DFT results

When a regular Al-O bond near the interface of Al2O3 on cation-terminated In0.5Ga0.5As(001) (1.3 Å into the amorphous Al2O3 from interface 1, the upper cation-terminated (001) face of In0.5Ga0.5As against Al2O3, total charge 0, reaction: among the atoms of Al-O + HCl, a step that breaks In-Cl, O-Al, Al-O and O-H and forms As-In, O-H, Al-O and Al-Cl) is calculated with r2SCAN (remark: one path at one site in one model; an end point may not be fully relaxed; the path dips below its end; not checked against measurements), the energy change from the isolated neutral site and gaseous HCl to the final state is 0.92 eV.